First-principles data

rev-vdW-DF2 run on RuH(PF3)3 adsorbed on the (100) facet of RuAl with Al as the terminating layer finished: nearest surface Al distance from adsorbate Ru = 2.84 Å, nearest surface Al distance from adsorbate P = 2.94 Å, nearest surface Al distance from adsorbate H = 1.83 Å, maximum Ru-P bond length within the adsorbate = 2.23 Å, F–P bond distance in the adsorbate = 1.59 Å, Ru–H bond distance in the adsorbate = 1.71 Å
PBEsol on HSE06 geometries run on monoclinic HfO2, Fe substitutional on Hf (FeHf), charge +2, spin 3, about C1 symmetry, nucleus: Hf with 7 O at 2.02 to 2.23 Å, 3.91 Å from the atom with the most spin (remark: a lower, rearranged state exists; not a gapped ground state in this method) finished: site spin magnetisation (Voronoi-cell integration) = -0.015 electrons
B2GP-PLYP-D3(BJ)//ωB97X-D3(BJ) run on gas-phase dissociative electron attachment e⁻ + PdCp(OH) → Pd(OH)⁻ + Cp (remark: not checked against measurements; a ground state's spin is unsure) finished: 0 K thermochemical limit for the reaction = 0.84 eV
r2SCAN run on Si2ON2 [#36], B substitutional on O (BO) finished: nearest-neighbour distance d_NN of B (neighbour: Si), charge -2 = 1.86 Å, off-center displacement of B (charge state -2) = 0.80 Å
CCSD(T)//ωB97X-D3(BJ) run on the gas-phase ion-pair formation e⁻ + CFClBr2 → CClBr2⁺ + F⁻ + e⁻ (remark: not checked against measurements) finished: 0 K thermochemical limit for the reaction = 8.99 eV
B2GP-PLYP-D3(BJ)//ωB97X-D3(BJ) run on gas-phase dissociative electron attachment e⁻ + Mo(iPr)F5 → Mo(iPr)F4⁻ + F (remark: not checked against measurements) finished: 0 K thermochemical limit for the reaction = 0.69 eV
HSE06 ΔSCF run on interface model of monoclinic HfO2(001) on a-SiO2, Si atom (bonded to 1 H at 1.55 Å and 3 O at 1.60 to 1.63 Å; bonded to the added H; 0.8 Å into the amorphous SiO2 from the interface) at an O vacancy with added 2 H (charge +2; 0.1 Å into the monoclinic HfO2 from the interface) in a stack (remark: atoms' shifts narrowly missed their lab check; one small model of the interface; the frozen core made Si's shifts 12% too large in test molecules) finished: Si 2p BE shift vs. the same atom without the defect = 0.80 eV
r2SCAN run on HfO2 in the tetragonal P42/nmc structure with Tm replacing 12.5% of the cations, charge-balanced by vacancies on 3.12% of the O sites, stress-free, one quasi-random Hf28Tm4O62 cell (remark: not checked against measurements; the tetragonal cell is distorted, and is tetragonal only on average; nearer to cubic than to tetragonal) finished: shortest lattice parameter of the pseudocubic cell = 5.118 Å, median of the three pseudocubic lattice parameters = 5.120 Å, longest pseudocubic lattice constant = 5.126 Å
r2SCAN run on InGaZnO4 with an amorphous structure, O atom (bonded to 3 In; 3.21 Å from the defect) at an O vacancy (charge 0; the missing O was bonded to 2 In and 1 Ga; nearest metals In at 1.4 Å, Ga at 1.7 Å, In at 2.2 Å, Ga at 3.7 Å and Ga at 3.7 Å) (remark: not checked against measurements; a learned potential made the glass; with the core hole its sign may differ) finished: O 1s XPS binding energy shift (initial-state approximation) referenced to the mean of all O sites in the defect-free film = -0.64 eV, initial-state chemical shift of the O 1s XPS binding energy from the same atom's defect-free value = -0.12 eV
optB86b-vdW run on parallel-aligned WS2 bilayer with the top layer shifted halfway from AbA BcB to AbA CaC stacking, sites lettered from the bottom, anions in capitals (remark: not checked against measurements; sensitive to the choice of valence shells) finished: energy measured from that of the AbA BcB registry = 14.55 meV per unit cell, interlayer separation measured between the facing planes of atoms = 3.184 Å
transition-state theory on RPBE//r²SCAN+rVV10 run on Si0.5Ge0.5(100)-(2×1), with one F on each dimer atom, etch step (*Ge)2GeF2 → the surface without it + GeF2(g) (GeF2 leaving; once the site has reacted with 1 F2), 1.22 nm² cell (remark: r2SCAN+rVV10 missed its lab check on barriers; one random arrangement of the alloy; the products lie above the transition state) finished: base-10 logarithm of the rate constant over the barrier, in s⁻¹, at 25 °C = 0.4, base-10 logarithm of the rate constant over the barrier, in s⁻¹, at 250 °C = 6.4, base-10 logarithm of the rate constant over the barrier, in s⁻¹, at 600 °C = 9.6
ωB97X-D3(BJ) run on gaseous IrO⁺, quintet, cation of: iridium monoxide finished: zero-point vibrational energy = 0.057 eV, ω_e = 918 cm⁻¹
ωB97M-V//ωB97X-D3(BJ) run on oxidative addition (OA) of gaseous CH3CH2I to gaseous Ir(acac)(CO)2 giving gaseous Ir(C2H5)(acac)I(CO)2, acac: acetylacetonate finished: Eckart transmission coefficient for the highest-energy transition state at 100 °C = 1.1, Eckart transmission coefficient for the highest-energy transition state at 200 °C = 1.1, Eckart transmission coefficient for the highest-energy transition state at 300 °C = 1.1, Eckart transmission coefficient for the highest-energy transition state at 400 °C = 1
PBEsol ΔSCF on r²SCAN geometries run on 4H-SiC [#186], H–Cl complex (H_i–Cl_C), 4H polytype, charge +2, on the C site with 4 Si at 1.89 Å, atom: Cl with 4 Si at 2.25 to 2.49 Å, part of the defect (remark: such values missed their lab check, which had only other elements) finished: Cl 2p core-level binding energy shift relative to substitutional Cl on the C site in charge state +3 = -0.65 eV
ωB97X-D3(BJ) run on gaseous Ir(allyl)⁻, doublet, anion of: (allyl)iridium finished: shortest Ir–C bond length (central atom to ligand) = 2.044 Å, longest Ir–C distance from the central atom to a ligand = 2.049 Å
HSE06 on r²SCAN geometries run on amorphous InGaO_x (In/Ga = 1/2), Ga atom (with a share of the trapped electrons; neighbours O at 1.90, 1.92 and 1.94 Å; nearest metal Ga at 2.42 Å; 1.83 Å from the defect) at an O vacancy (charge 0; the missing O was bonded to 4 Ga; nearest metals Ga at 1.8 Å, Ga at 2.1 Å, Ga at 2.3 Å, Ga at 2.3 Å and Ga at 3.2 Å) (remark: such values missed their lab check; a learned potential made the glass) finished: ⁷¹Ga quadrupolar coupling constant C_Q = -28.0 MHz, electric field gradient asymmetry parameter = 0.24